Crystal	Space group	Method	Result
tetragonal Ti2MoGe2	#127	SevenNet-0 (machine-learned potential)	modulus of rigidity (Hill average) 44.77 GPa; VRH-averaged elastic modulus E 122.2 GPa; elastic constant C11 230.0 GPa; elastic constant C12 160.3 GPa; elastic constant C13 115.3 GPa; elastic constant C33 161.0 GPa
monoclinic Rb2CaZn2Se4	#12	SevenNet-l3i5 (machine-learned potential)	modulus of rigidity (Hill average) 11.93 GPa; VRH-averaged elastic modulus E 30.58 GPa; Hill-averaged Poisson ratio 0.282; polycrystalline longitudinal sound velocity 3.082 km s⁻¹; shear sound speed (polycrystalline) 1.699 km s⁻¹; Debye temperature from elastic constants 182.7 K
BaCaY4O8	F-43m	SevenNet-0 (machine-learned potential)	modulus of rigidity (Hill average) 33.68 GPa; VRH-averaged elastic modulus E 91.16 GPa; maximum phonon frequency at Γ (simulation cell) 565.3 cm^-1; ΔE_mix vs. Fd-3m BaY2O4 and Fd-3m CaY2O4 10.39 meV atom⁻¹; Hill-averaged Poisson ratio 0.353; polycrystalline longitudinal sound velocity 5.714 km s⁻¹
tetragonal CsCuO	#139	HSE	modulus of rigidity (Hill average) 8.76 GPa; VRH-averaged elastic modulus E 23.55 GPa; elastic constant C11 40.62 GPa; elastic constant C12 16.96 GPa; elastic constant C13 16.74 GPa; elastic constant C33 44.25 GPa